Ca2PtAl3 (space group P63/mmc), neutral B interstitial, 36-atom cell, from the pure elements
functional: PET-OMAD-S (machine-learned potential)
defect formation energy: 1.9 eV

ordered Mg₀.₁₂₅Cd₀.₃₇₅Hg₀.₅Te (space group Pm, monoclinic), V_Cd× (site 3 of 3), 32-atom host supercell, chemical potentials taken from the elemental phases
functional: MACE-MPA-0 (machine-learned potential)
defect formation energy: 1.5 eV

Ti₁₀AuSb₅ (space group C2, monoclinic), V_Sb× (next to 10 Ti), 32-atom host supercell, chemical potentials taken from the elemental phases
functional: r2SCAN+SOC
remark: doubtful: it includes the strain energy of another functional's geometry
defect formation energy: 4.2 eV

CsAlTe₃ (space group P2₁/c, monoclinic), Te_Al×, 40-atom host supercell, chemical potentials taken from the elemental phases
functional: r2SCAN
remark: doubtful: it includes the strain energy of another functional's geometry
defect formation energy: 3.3 eV

Sn3SiGe4 (space group Amm2), neutral Sn vacancy (next to 2 Ge, 1 Si and 1 Sn), 32-atom cell, from the pure elements
functional: LDA
remark: doubtful: it includes the strain energy of another functional's geometry
defect formation energy: 2.5 eV

La₂RhPtZn₄ (space group Amm2, orthorhombic), V_La× (13-fold site), 32-atom host supercell, chemical potentials taken from the elemental phases
functional: HSE06
remark: doubtful: it includes the strain energy of another functional's geometry
defect formation energy: 3.2 eV

PtPd₃In₄ (space group R3, rhombohedral), Pd_In× (next to 6 In, 6 Pd and 1 Pt), 32-atom host supercell, chemical potentials taken from the elemental phases
functional: r2SCAN+SOC
remark: doubtful
defect formation energy: 1.2 eV

Sr₂TiAlO₆ (space group Fm-3m, cubic), V_Ti×, 40-atom host supercell, chemical potentials taken from the elemental phases
functional: AM05
remark: doubtful: it includes the strain energy of another functional's geometry
defect formation energy: 16.2 eV